First-principles data

ionizing electron–MgF(NH₂) collision producing MgF + NH₂⁺ + 2e in the gas phase; B2GP-PLYP-D3(BJ)//ωB97X-D3(BJ) (remark: not checked against measurements); thermochemical threshold energy at 0 K 14.56 eV
electron-impact cracking of YH₂(NH₂) gas to YH(NH₂)⁺ + H + 2e⁻; PBE0-D3(BJ)//ωB97X-D3(BJ) (remark: not checked against measurements); thermochemical threshold energy at 0 K 8.67 eV
SiH₃⁻ formation through loss of neutral NC₄H₈ in DEA to gaseous SiH₃(NC₄H₈), ligand: pyrrolidino; ωB97M-V//ωB97X-D3(BJ) (remark: not checked against measurements); thermochemical threshold energy at 0 K 2.35 eV
the gas-phase dissociative ionization e⁻ + GaClI2 → GaI2⁺ + Cl + 2 e⁻; ωB97M-V//ωB97X-D3(BJ) (remark: not checked against measurements); thermochemical threshold energy at 0 K 11.38 eV
ionizing electron–Pt(C₂H₄)(CO)₃ collision producing Pt(C₂H₄)(CO)₂ + CO⁺ + 2e in the gas phase; PBE0-D3(BJ)//ωB97X-D3(BJ) (remark: not checked against measurements); thermochemical threshold energy at 0 K 14.26 eV
gas-phase dissociative ionization e⁻ + S(OH)(OEt) → S(OEt) + OH⁺ + 2 e⁻; B2GP-PLYP-D3(BJ)//ωB97X-D3(BJ) (remark: not checked against measurements); thermochemical threshold energy at 0 K 15.94 eV
gas-phase dissociative ionization e⁻ + Ti(iPr)Cl3 → TiCl3 + iPr⁺ + 2 e⁻; r2SCAN-D4//ωB97X-D3(BJ) (remark: not checked against measurements); thermochemical threshold energy at 0 K 9.47 eV
gas-phase dissociative ionization e⁻ + GaF3(PMe3) → GaF2(PMe3)⁺ + F + 2 e⁻; B2GP-PLYP-D3(BJ)//ωB97X-D3(BJ) (remark: not checked against measurements); thermochemical threshold energy at 0 K 11.79 eV
gas-phase dissociative electron attachment e⁻ + W(NtBu)2(NMe2) → W(NtBu)2⁻ + NMe2; r2SCAN-D4//ωB97X-D3(BJ) (remark: not checked against measurements); thermochemical threshold energy at 0 K 2.61 eV
gas-phase ion-pair formation e⁻ + ZnEtBr → ZnEt⁺ + Br⁻ + e⁻; ωB97M-V//ωB97X-D3(BJ) (remark: not checked against measurements); thermochemical threshold energy at 0 K 7.78 eV
gas-phase dissociative ionization e⁻ + WCp2H → WCpH + Cp⁺ + 2 e⁻; ωB97M-V//ωB97X-D3(BJ) (remark: not checked against measurements); thermochemical threshold energy at 0 K 13.73 eV
Cl⁻ + HfCl(NH₂)⁺ ion-pair channel of gas-phase HfCl₂(NH₂) under electron impact; CCSD(T)//ωB97X-D3(BJ) (remark: not checked against measurements); thermochemical threshold energy at 0 K 8.62 eV